DFT results

Crystal  Space group  System  Functional  Remark  Result
initially bare Si0.5Ge0.5(100), with buckled dimers (p(2×2)), after adsorbing 9.8 Br per nm²  -  cell area 1.23 nm²  HSE06//r²SCAN+rVV10  a rebuilt layer, which a real surface needn't reach; one random arrangement of the alloy; r2SCAN+rVV10 missed its lab check on level shifts  E_HOMO of the slab's top half (vs. vacuum level) -5.54 eV; conduction band minimum of the slab's upper half relative to vacuum -4.11 eV
adsorbed SiBr4 on hydroxylated anatase-TiO2(001), 4.7 terminal OH/nm²  -  molecular adsorption, coverage 0.78 nm⁻²  r²SCAN+rVV10  the real surface's reconstruction is left out  shortest interfacial Br-Ti bond, adsorbate Br to substrate Ti 2.63 Å; shortest interfacial Si-O bond, adsorbate Si to substrate O 1.65 Å; closest H···Br hydrogen-bonding contact, surface O-H as donor 2.43 Å; largest change in Br-Si bond length on adsorption 0.393 Å
Al3Sc  Pm-3m  native Al interstitial  RPBE + dilute-defect thermodynamics  not checked against measurements  E_f,eff (low T, stoichiometric composition) 2.91 eV
melt-quenched amorphous InGaZnO4 (quench rate 270 K/ps)  -  Zn atom (bonded to 5 O; 2.87 Å from the defect) at an O vacancy holding two H (charge 0; as two H on metals; the missing O was bonded to 2 Ga and 1 Zn; nearest metals Zn at 1.8 Å, Ga at 2.0 Å, Ga at 2.2 Å, In at 3.6 Å and Zn at 3.7 Å)  HSE06 on r²SCAN geometries  such values missed their lab check; a learned potential made the glass; includes a lasting rearrangement of the glass  ⁶⁷Zn quadrupolar coupling constant C_Q 15.4 MHz
elementary step SiH2OH* + * → SiH2* + OH* on Ru(10-15)  -  -  r²SCAN+rVV10//rev-vdW-DF2  the same calculation in rev-vdW-DF2 missed its lab check; a bond is so stretched that an adsorbate may be little more than its pieces; the barrier may be far too high, as the path may not begin at the reactant's lowest pose  activation barrier relative to the adsorbed reactant 1.15 eV
amorphous indium gallium oxide with an atomic In:Ga ratio of 2:1  -  O atom (bonded to 3 In and 1 Ga; 3.20 Å from the defect) at an O vacancy holding one H (charge +1; as H on metal; the missing O was bonded to 1 In and 2 Ga; nearest metals Ga at 2.1 Å, Ga at 2.5 Å, In at 3.1 Å, Ga at 3.2 Å and Ga at 3.6 Å)  LAK on r²SCAN geometries  such values missed their lab check; a learned potential made the glass  ¹⁷O quadrupolar coupling constant C_Q -2.88 MHz
gaseous RuCl(CO)⁺  -  triplet, cation of: carbonylchlororuthenium  ωB97M-V//ωB97X-D3(BJ)  -  electronic energy difference E(quintet) − E(triplet) 0.23 eV
hydroxylated wurtzite ZnO(0001), with 5.6 bridging OH per nm²  -  surface O atom (bonded to H and Zn, and to Zr of the adsorbate; donating an H bond to O; 0.6 Å above the adsorbate-free surface's top heavy atom) beside the adsorbed product of the step O-H* + ZrCl4 → O-ZrCl3* + HCl, coverage 0.92 per nm²  r²SCAN ΔSCF on r²SCAN+rVV10 geometries  its lab check passed, but had no case like this; the slab has an unscreened polarization field; the slab's own field lowers the top's lines by roughly 0.2 eV against the substrate's; the product may have lower forms  O 1s binding energy (referenced to the vacuum level of the adsorbate-free surface, calibrated to one measured line) 534.15 eV; binding energy offset of the oxygen 1s photoemission peak from the substrate's own peak 0.88 eV; O 1s core-level shift excluding final-state screening, relative to the same line of the substrate 0.07 eV
2×1-reconstructed Si(100) slab with both atoms of every dimer singly H-terminated  -  surface Si atom (bonded to H and 2 Si, and to Cl of the adsorbate; level with the adsorbate-free surface's top heavy atom) beside reacted GaCl3 (inserted into a surface Si-Si bond), adsorbate coverage of 0.85 per nm²  PBEsol ΔSCF on r²SCAN+rVV10 geometries  its lab check passed, but had no case like this; other products may be lower  Si 2p3/2 binding energy (referenced to the vacuum level of the adsorbate-free surface, calibrated to one measured line) 105.17 eV; binding energy offset of the silicon 2p3/2 photoemission peak from the substrate's own peak 1.18 eV
Br atom transfer from adsorbed SiBrI to the Si-terminated TaSi2(10-12) surface, leaving SiI*  -  -  r²SCAN+rVV10//rev-vdW-DF2  the same calculation in rev-vdW-DF2 missed its lab check  activation barrier relative to the adsorbed reactant 0.22 eV
bare Mo(110) surface  -  surface Mo atom (bonded to 10 Mo, and to O of the adsorbate; 0.1 Å above the adsorbate-free surface's top heavy atom) beside intact adsorbed H2O, adsorbate coverage of 0.89 per nm²  RPBE ΔSCF on r²SCAN+rVV10 geometries  at best metastable, as a reacted form is lower  binding energy of the Mo 3d5/2 photoemission line (zero at the Fermi level, calibrated using one measured line) 227.85 eV; binding energy offset of the molybdenum 3d5/2 photoemission peak from the substrate's own peak -0.04 eV
F/a-Al2O3 at 7.2 F atoms nm⁻²  -  surface Al atom (bonded to F and 4 O, and to F of the adsorbate; 1.6 Å below the adsorbate-free surface's top heavy atom) beside intact adsorbed ClF3, adsorbate coverage of 0.90 per nm²  PBEsol ΔSCF on r²SCAN+rVV10 geometries  its lab check passed, but had no case like this; one small patch, and a learned potential made the glass; the surface is metastable, as it has a lower form; partly dissociated, with a bond stretched by over 18%; its calibration, in a metal, may not carry over; a bond of the surface opens  Al 2p3/2 binding energy (referenced to the vacuum level of the adsorbate-free surface, calibrated to one measured line) 81.49 eV
antipolar orthorhombic Pbca HfO2  -  -2% biaxial strain relative to the polar phase's (111) plane, lowest-energy orientation for this phase  HSE06 on r²SCAN+rVV10 geometries  not checked against measurements  relative energy with respect to the ferroelectric Pca2_1 film -21.4 meV per formula unit
bare Pt(111)  -  reaction MoO2Cl2 → MoO2Cl* + Cl* at a full inhibitor layer of ethanol (bound by EtOH → C2H5O* + ½ H2; 4.2 per nm²), 1.67 nm² cell, gas at 10 Pa  transition-state theory on rev-vdW-DF2//r²SCAN+rVV10  not checked against measurements; from a constrained structure, not a true saddle; the inhibitors move aside, over an unknown barrier; the reference layer relaxed to a lower form; the top may be a constrained point on the way into the layer; with estimated vibrations  log10 of the forward rate constant from the adsorbed state (s⁻¹) at 400 °C 8.0
S⁺ formation from ScS⁺ by Sc loss in the gas phase  -  -  ωB97M-V//ωB97X-D3(BJ)  not checked against measurements  dissociation energy (T = 0 K) 8.41 eV
In2O3(111) (bixbyite, Ia-3, fluorinated surface, 3.4 F/nm²)  -  top In atom (originally bonded to 3 O and 3 F) carrying 1 C2H5 (the surface has 1 F fewer), cell area 1.78 nm²  r²SCAN+rVV10  a state may be metastable  q_Bader(In) 1.76 e; combined Bader charge of the ligands -0.37 e; outward atomic displacement of In 0.20 Å; shortest indium–surface bond length 2.12 Å; number of bonds anchoring the indium atom to the surface that remain 5
tetragonal (P42/nmc) HfO2 co-doped with 6.25 at.% Y and 6.25 at.% Ta (cation basis)  -  on a (001) polar-phase template at 0% epitaxial strain, in its own energetically favored orientation, one Hf28Y2Ta2O64 quasirandom configuration  r²SCAN+rVV10  the tetragonal cell is distorted, and is tetragonal only on average  mean Bader charge on Y atoms 2.26 e; mean Bader charge on Hf atoms 2.74 e; mean Bader charge on Ta atoms 3.01 e; mean Bader charge on O atoms -1.36 e
gaseous PdCl2  -  -  ωB97M-V//PBE0-D3(BJ)  spin-orbit coupling is treated only roughly  ground-state multiplicity 3
amorphous SiO2 with a surface OH density of 4.1 nm⁻²  -  etch step (*O)2Si(OH)2 + H3PO4(g) → (*O)Si(OH)2(OPO(OH)2) + *OH (H3PO4 breaking the Si-O back bond; once the site has reacted with 1 H2O), reaction site: Si, initial bonds to O: 1.61, 1.63, 1.63 and 1.63 Å, bond broken: 1.63 Å, cell area: 1.45 nm²  transition-state theory on r²SCAN+rVV10  this method missed its lab check on barriers; a higher saddle may lie on the way; one patch of a glass that a learned potential made; one site of one small amorphous model; the surface is metastable, as it has a lower form  log10(r/s⁻¹) for barrier crossing per vacant site from the gas at 1 Torr and 600 °C 0.8; log10 of the rate constant in s⁻¹ for reaction from the adsorbed state at 25 °C -6.5; log10 of the rate constant in s⁻¹ for reaction from the adsorbed state at 250 °C 1.6; log10 of the rate constant in s⁻¹ for reaction from the adsorbed state at 600 °C 5.9
tetragonal (P42/nmc) Hf0.5Zr0.5O2 with La on 6.25% of the cation sites and compensating vacancies on 1.56% of the O sites  -  clamped to the polar phase's (111) plane at +2% biaxial strain, in its own lowest orientation, one quasi-random Hf15Zr15La2O63 cell  GGA-PBEsol  the same calculation in r2SCAN+rVV10 missed its lab check; the tetragonal cell is distorted, and is tetragonal only on average  one third of the trace of the static dielectric tensor at fixed strain 34.5; static permittivity normal to the film at fixed strain, with its fourfold axis at about 55° to the film's normal 29.4; smallest principal component of the clamped static dielectric tensor 22.6; second-largest principal static permittivity at constant strain 33.0; highest principal static relative permittivity at constant strain 47.8
β-Ga2O3  C2/m  Cr substitutional on Ga, charge +2, spin 1/2, on the Ga site with 4 O at a mean 1.84 Å, about Cs symmetry, nucleus: Ga with 6 O at 1.90 to 2.14 Å, 3.33 Å from the atom with the most spin  HSE  -  nuclear quadrupole coupling constant (NQCC) of gallium-69 -11.2 MHz; quadrupolar asymmetry parameter η_Q 0.67; site spin magnetisation (Voronoi-cell integration) 0.002 electrons; atomic s spin population ρ_s (PAW sphere) 0.001 electrons; N_p↑ − N_p↓ in the atom's PAW sphere 0.001 electrons
the reaction Co(tmeda)* → Co* + tmeda* on Al/Co-terminated CoAl(110)  -  tmeda: tetramethylethylenediamine  harmonic transition-state theory on optB88-vdW//rev-vdW-DF2  the same calculation in rev-vdW-DF2 missed its lab check on barriers; the program warned about an electronic state; no saddle was found on the path  log10 of the forward rate constant in s⁻¹ at 200 °C -1.7; log10 of the forward rate constant in s⁻¹ at 300 °C 1.1; log10 of the forward rate constant in s⁻¹ at 400 °C 3.0; log₁₀(k_−1/s⁻¹), reverse step, per site with θ = 1 for each reacting adsorbate, T = 300 °C 8.5
antipolar orthorhombic (Pbca) Hf0.5Zr0.5O2 with Sc on 6.25% of the cation sites and compensating vacancies on 1.56% of the O sites  -  clamped to the polar phase's (001) plane at -1% biaxial strain, in its own lowest orientation, one quasi-random Hf15Zr15Sc2O63 cell  r²SCAN+rVV10  -  V/N_cation 33.01 Å³; average in-plane stress (positive = tensile, negative = compressive) -3.2 GPa
cleavage of the Ge-Cl bond in Ge(OH)3-Cl by aqueous F⁻  -  3 additional explicit H₂O, etchant at 1 mol L⁻¹, associative reaction path  PBE0-D3(BJ)/SMD//B3LYP-D4  this method missed its lab check  Gibbs free energy of activation ΔG‡ at 25 °C for the greatest climb from the reactants or any previously reached minimum 23.9 kJ mol⁻¹; log10(k_Eyring/s⁻¹) per bond at 25 °C with 1 mol/L etchant 8.6
4H-SiC  P6_3mc  Be substitutional on C, C(k) site, total magnetization 2 μ_B (q = 0) and 1 μ_B (q = -1)  HISS  the same atoms are lower as another defect; the spin is unsure; from an extrapolated curve; such barriers missed their lab check, and real ones can be far lower  height of the crossing point above the initial-state minimum in the configuration coordinate diagram, electron capture at q = 0 0.81 eV; classical h⁺ capture barrier (CCD curve crossing, q_initial = -1) 1.35 eV
butanal adsorbed on W(110), with half a layer of O in threefold hollows (2×1)  -  molecular adsorption, coverage 0.88 nm⁻²  vdW-DF2  -  shortest interfacial O-W bond, adsorbate O to substrate W 2.10 Å
ferroelectric LiNbO3  R3c  Cl substitutional on O, growth conditions chosen to minimise the dopant's formation energy, chemical potentials of -2.13 eV (Cl) and -3.56 eV (O) referenced to the elements  r²SCAN with HSE06 band edges + a polaron self-interaction correction  not converged with the cell's size; not checked against measurements  formation energy at the VBM for charge state 0 2.16 eV
N vacancy near the interface of a Si3N4 layer on the polar faces of GaN  -  3.9 Å into the GaN from interface 1, the Ga face, (0001), of GaN against Si3N4, total charge +2, reaction: H in the N vacancy → the vacancy + H on a nearby anion  HISS + transition-state theory with a kT/h prefactor  one path at one site in one model; a higher saddle may be missing; the products have a lower arrangement; not checked against measurements  log10 of the reverse-reaction rate per second with zero-point vibrational energy correction, 125 °C -0.8; log10 of the reverse-reaction rate per second with zero-point vibrational energy correction, 400 °C 5.1
LiNi2Si  Fm-3m  at the r2SCAN equilibrium geometry  PBEsol + Boltzmann transport with a constant mean free path  not checked against measurements  three-axis-averaged transverse orbital Δρ/ρ(0) at Bℓ = 100 T nm (ℓ the mean free path) 0.84 %; three-axis-averaged transverse orbital Δρ/ρ(0) at Bℓ = 1000 T nm (ℓ the mean free path) 19 %; longitudinal orbital MR (three-axis average, field × mean free path = 100 T nm) 0.12 %; longitudinal orbital MR (three-axis average, field × mean free path = 1000 T nm) 3.4 %
CH3CCH/NiAl(110) with mixed Al/Ni termination  -  -  rev-vdW-DF2  -  adsorption zero-point energy difference, adsorbed minus free state 0.05 eV; net Bader charge of the adsorbate -1.45 e; work function change upon adsorption at one adsorbate per 0.94 nm² -0.44 eV; top harmonic vibrational frequency of the adsorbed species 2990 cm^-1
substitutional F on the O site in amorphous Ga-Zn-O (Ga:Zn = 1:5)  -  O site, d(O–Zn) = 1.93, 1.95, 1.95, 2.02 Å in the pristine structure  HSE06 (relaxed in HSE06)  a learned potential made the glass; not checked against measurements; one site in one model; the ion has left its site, so it's more like an interstitial near a neutral vacancy  transition level ε(−/+) measured down from the CBM -0.11 eV
GaN (wurtzite), Zn content 4.17% and Ti content 4.17% of cation sites  -  no applied stress, one SQS realization with cell contents Ga44Zn2Ti2N48  r²SCAN+rVV10  not checked against measurements  kt² 1.7 %